crystal  space group  system  method  remark  change in rigid work of separation per He atom relative to the pure crystal [eV]  ideal cleavage strength (rigid separation) [GPa]  relative change in peak traction with respect to the pure crystal [%]
AlN  P63mc  cleavage through a sheet of interstitial He in the (10-10) plane, wurtzite structure, 1.62 He per nm² or 1 per 4 primitive cells of the plane, neutral cell, cut between atomic planes 1.79 Å apart, with Al and N outermost on both sides  DFT (r2SCAN)  not checked against measurements  -0.78  43.0  -3.4